Formula & Case & Method & Result \\
\hline
gaseous InF2Cl & name: chlorodifluoroindium & ωB97M-V without VV10//ωB97X-D3(BJ) & net dipole moment 1.25 D \\
gaseous SiH(CH3)2(OCH3) & - & ωB97X-D3(BJ) & net dipole moment 0.95 D \\
Ar–Y pair (neutral atoms, isolated) & lowest state found, positive when the dipole vector (− to +) points toward Y & scalar-relativistic r²SCAN & electric dipole moment μ(r = 3.25 Å) -1.41 D; electric dipole moment μ(r = 3.5 Å) -1.01 D \\
gaseous Al(OiPr)2 & name: diisopropoxoaluminium & ωB97M-V without VV10//ωB97X-D3(BJ) & net dipole moment 1.18 D \\
gaseous CH3NCO & - & PBE0-D3(BJ) & molecular dipole 2.94 D; ε_HOMO -8.12 eV; computed H-L gap 7.72 eV; vibrational energy at 0 K 133.6 kJ mol⁻¹; molar entropy in the standard state at 298 K 286 J/(mol K) \\
Ne–Zn pair (neutral atoms, isolated) & lowest state found, positive when the dipole vector (− to +) points toward Zn & scalar-relativistic r²SCAN & electric dipole moment μ(r = 1 Å) -4.48 D; electric dipole moment μ(r = 1.1 Å) -4.42 D; electric dipole moment μ(r = 1.2 Å) -4.22 D; electric dipole moment μ(r = 1.3 Å) -3.95 D; electric dipole moment μ(r = 1.4 Å) -3.66 D; electric dipole moment μ(r = 1.5 Å) -3.35 D \\
an isolated pair of neutral Xe and Pb atoms & lowest electronic state found, positive if the Pb end is positive & scalar-relativistic r²SCAN & electric dipole moment μ(r = 0.4 Å) -1.34 D; electric dipole moment μ(r = 0.45 Å) -1.63 D; electric dipole moment μ(r = 0.5 Å) -1.36 D; electric dipole moment μ(r = 0.6 Å) -1.63 D; electric dipole moment μ(r = 0.7 Å) -0.03 D; electric dipole moment μ(r = 0.8 Å) 0.44 D \\
O–Xe pair (neutral atoms, isolated) & lowest state found, positive when the dipole vector (− to +) points toward Xe & scalar-relativistic r²SCAN & electric dipole moment μ(r = 1.8 Å) 3.51 D; electric dipole moment μ(r = 2 Å) 3.88 D; electric dipole moment μ(r = 2.2 Å) 1.70 D; electric dipole moment μ(r = 2.4 Å) 1.50 D; electric dipole moment μ(r = 2.6 Å) 1.21 D; electric dipole moment μ(r = 2.8 Å) 0.91 D \\
gaseous Mo(CO)3(PH3) & name: tricarbonyl(phosphine)molybdenum & ωB97M-V without VV10//ωB97X-D3(BJ) & net dipole moment 6.10 D \\
gaseous SeHMe & name: hydrido(methyl)selenium & ωB97M-V without VV10//ωB97X-D3(BJ) & net dipole moment 1.31 D \\
gaseous Mo(OSi(NH2)3)(NH2)F4 & - & ωB97X-D3(BJ) & net dipole moment 8.10 D \\
gaseous Ir(dmae)3 & dmae: 2-dimethylaminoethoxo & PBE0-D3(BJ) & permanent electric dipole moment 7.25 D; ε_HOMO -4.50 eV; computed H-L gap 4.06 eV; zero-point vibrational correction 1155.7 kJ mol⁻¹; molar entropy under standard conditions of pressure, 298 K 594 J/(mol K); harmonic wavenumber of the strongest infrared band 3031 cm⁻¹ \\
gaseous Hf(OH)3 & - & PBE0-D3(BJ) & permanent electric dipole moment 0.01 D; ε_HOMO -4.64 eV; computed H-L gap 3.21 eV; zero-point vibrational correction 96.9 kJ mol⁻¹; molar entropy under standard conditions of pressure, 298 K 362 J/(mol K); harmonic wavenumber of the strongest infrared band 4022 cm⁻¹ \\
gaseous Si(CH2)(CH3)3 & - & ωB97X-D3(BJ) & net dipole moment 0.05 D \\
an isolated pair of neutral I and Ta atoms & lowest electronic state found, positive if the Ta end is positive & scalar-relativistic r²SCAN & electric dipole moment μ(r = 1.5 Å) 0.46 D; electric dipole moment μ(r = 1.6 Å) 0.62 D; electric dipole moment μ(r = 1.8 Å) 0.53 D; electric dipole moment μ(r = 2 Å) 0.32 D; electric dipole moment μ(r = 2.2 Å) 1.21 D; electric dipole moment μ(r = 2.4 Å) 1.78 D \\
gaseous MoO(SiF(OSiH3)2)F3 & - & ωB97X-D3(BJ) & net dipole moment 1.24 D \\